DFT results

the NbFe2 (3 3 1) surface (Fd-3m) was studied in r2SCAN+rVV10, where its electron work function equals 4.04 eV.
Within r²SCAN, the (223) surface of Ti2BC (C2/m) is found to have an electron work function of 4.05 eV.